Crystal	Space group	Theory	Result
thorium oxysulfide (ThOS)	P4/nmm, no. 129	r²SCAN + spin-orbit coupling	SO split-off energy 0.46 eV; valence-band spin splitting 0.00 meV; coefficient α of the SOC-induced valence-band spin splitting 0.00 eV Å; spin-splitting energy ΔE (CB) 0.00 meV; spin-splitting coefficient αCB 0.00 eV Å
HgCdGeSe4	I-4, no. 82	r²SCAN + spin-orbit coupling	SO split-off energy 0.32 eV; valence-band spin splitting 0.00 meV; coefficient α of the SOC-induced valence-band spin splitting 0.06 eV Å; spin-splitting energy ΔE (CB) 0.00 meV; spin-splitting coefficient αCB 0.09 eV Å
HgZn3Se4	Pmn21	r²SCAN + spin-orbit coupling	SO split-off energy 0.34 eV; valence-band spin splitting 0.00 meV; coefficient α of the SOC-induced valence-band spin splitting 0.06 eV Å; spin-splitting energy ΔE (CB) 0.00 meV; spin-splitting coefficient αCB 0.09 eV Å
sodium lutetium sulfide (NaLuS2)	R-3m, no. 166	r²SCAN + spin-orbit coupling	SO split-off energy 0.11 eV; valence-band spin splitting 0.00 meV; coefficient α of the SOC-induced valence-band spin splitting 0.00 eV Å; spin-splitting energy ΔE (CB) 0.00 meV; spin-splitting coefficient αCB 0.00 eV Å
Na2LiPSe4	I-4, no. 82	r²SCAN + spin-orbit coupling	SO split-off energy 0.22 eV; valence-band spin splitting 0.00 meV; coefficient α of the SOC-induced valence-band spin splitting 0.06 eV Å; spin-splitting energy ΔE (CB) 0.00 meV
CsMgZn3P3	Pmm2, no. 25	r²SCAN + spin-orbit coupling	SO split-off energy 0.057 eV; valence-band spin splitting 4 meV; coefficient α of the SOC-induced valence-band spin splitting 0.22 eV Å; spin-splitting energy ΔE (CB) 0.00 meV
MgHg3Se4	P-43m	r²SCAN + spin-orbit coupling	SO split-off energy 0.27 eV; valence-band spin splitting 11 meV; spin-splitting energy ΔE (CB) 0.00 meV
Cu2HgI4	P-42m	r²SCAN + spin-orbit coupling	SO split-off energy 0.41 eV; valence-band spin splitting 0.00 meV; coefficient α of the SOC-induced valence-band spin splitting 0.09 eV Å; spin-splitting energy ΔE (CB) 0.00 meV; spin-splitting coefficient αCB 0.17 eV Å
CaBeAsH	R-3m	r²SCAN + spin-orbit coupling	SO split-off energy 0.25 eV; valence-band spin splitting 0.00 meV; coefficient α of the SOC-induced valence-band spin splitting 0.00 eV Å; spin-splitting energy ΔE (CB) 0.00 meV; spin-splitting coefficient αCB 0.00 eV Å
Na2HfSe2S	C2/m, no. 12	r²SCAN + spin-orbit coupling	SO split-off energy 0.38 eV; valence-band spin splitting 0.00 meV; coefficient α of the SOC-induced valence-band spin splitting 0.00 eV Å; spin-splitting energy ΔE (CB) 0.00 meV; spin-splitting coefficient αCB 0.00 eV Å
Ga4AsP3	P-43m, no. 215	r²SCAN + spin-orbit coupling	SO split-off energy 0.15 eV; valence-band spin splitting 0.00 meV; spin-splitting energy ΔE (CB) 0.00 meV
LiBaSb	P63/mmc	r²SCAN + spin-orbit coupling	SO split-off energy 0.60 eV; valence-band spin splitting 0.00 meV; coefficient α of the SOC-induced valence-band spin splitting 0.00 eV Å; spin-splitting energy ΔE (CB) 0.00 meV; spin-splitting coefficient αCB 0.00 eV Å